DFT results

| Formula | System | Method | Work function [eV] |
|---|---|---|---|
| NbPd2Pt4 | slab cut parallel to the (110) plane, thickness ≈ 11 Å, indices referred to the ordered cell | r2SCAN-L | 5.00 |